First-principles data

r2SCAN+rVV10 gives a neutral As_i center in Ga7InP7As (No. 8) (pure-element reservoirs, 32-atom supercell) (remark: doubtful: it includes the strain energy of another functional's geometry) an E_form of 3.9 eV.
HSE gives a neutral Te_Sc center (site 2 of 2) in Sc3AsTe2 (No. 15) (pure-element reservoirs, 36-atom supercell) (remark: doubtful: it includes the strain energy of another functional's geometry) an E_form of 2.6 eV.
r2SCAN+SOC predicts that a neutral Va_La center in In4IrLa (No. 51) (pure-element reservoirs, 24-atom supercell) (remark: doubtful: it includes the strain energy of another functional's geometry) has an E_form of 2.7 eV.
PET-MAD-S 1.6 (machine-learned potential) predicts that a neutral Va_Ir center in IrRuMo3W3 (No. 146) (pure-element reservoirs, 32-atom supercell) has an E_form of 3.8 eV.
GGA-PBEsol predicts that a neutral Va_Ag center (site 2 of 3) in Ag5Sc4Mg (No. 123) (pure-element reservoirs, 40-atom supercell) has an E_form of 1.3 eV.
N12 predicts that a neutral Zn interstitial in Zn6S5Se (C222) (24-atom cell, from the pure elements) (remark: doubtful: it includes the strain energy of another functional's geometry) has an E_form of 3.3 eV.
TPSS gives a neutral Va_K center (16-fold site) in Ga3K (No. 22) (24-atom supercell, K-rich conditions) (remark: doubtful: it includes the strain energy of another functional's geometry) an E_form of 0.7 eV.
HSE gives a neutral Sn_Ge center in GeSi3C3Sn (No. 6) (pure-element reservoirs, 32-atom supercell) (remark: doubtful: it includes the strain energy of another functional's geometry) an E_form of 2.0 eV.